DFT results

Calculations on Al4P3Sb (P3m1) (on the lattice of Ga4P3Sb) with DFT-PBEsol yield a computed direct band gap of 0.392 eV.

Calculations on LaYCu2O4 (P-3m1) with BLYP yield a computed direct band gap of 2.672 eV.

With r2SCAN+D3(BJ), we obtain for K2AsBr5 (C2) (on the lattice of K2SbBr5) a computed direct band gap of 2.502 eV.

With DD-RSH-CAM, we obtain for TlInSeCl6 (I-4) (-2.4% uniaxial strain along [001]) a computed direct band gap of 3.769 eV.

With MN15-L, we obtain for chalcopyrite LiInTe2 (+2.4% biaxial strain in the (110) plane, other dimensions held) a computed direct band gap of 1.743 eV. Experiment gives unstrained LiInTe2 (tetragonal, I-42d) a band gap of 1.5 eV (direct).

Calculations on SO2 (Aea2) with PBE0-1/3 yield a computed direct band gap of 6.735 eV.

With DFT-HSE06, we obtain for Be2Zn2STe3 (Pmm2) a computed direct band gap of 2.368 eV.

Calculations on wurtzite MgSe (P63mc) (-0.75% biaxial strain in the (11-20) plane) with r2SCAN+rVV10 yield a computed direct band gap of 3.333 eV. Measurements on unstrained MgSe (zinc blende, F-43m) find a band gap of 4.05 eV (300 K).

Calculations on KAgF6 (R-3m) (at 6 GPa) with DFT-HSE06 yield a computed direct band gap of 3.317 eV.

With RS-DDH, we obtain for RbMgSbI6 (P312) (at 4 GPa) a computed direct band gap of 3.252 eV.

With DFT-PBEsol, we obtain for ScCd3AlO6 (R3m) (at 16 GPa) a computed direct band gap of 0.586 eV.

Calculations on Ga5BN6 (P3m1) with DSH+SOC yield a computed direct band gap of 3.782 eV.